Benchmark for NbCrSi (P-62m)

Lattice constant c. Measurements give 3.354 Å (Fe2P type). Calculations give 3.314 Å with DFT-PBE and 3.278 Å with DFT-PBEsol.

Density. Experiment gives 6.6 g/cm³ (Fe2P type, direct density measurement). Calculations give 6.53 g/cm³ with DFT-r2SCAN, 6.807 g/cm³ with DFT-PBE and 7 g/cm³ with DFT-PBEsol.

Lattice constant a. Experiment gives 6.598 Å (Fe2P type, X-ray diffraction) and 6.597 Å (Fe2P type). Calculations give 6.584 Å with DFT-PBEsol and 6.638 Å with DFT-PBE.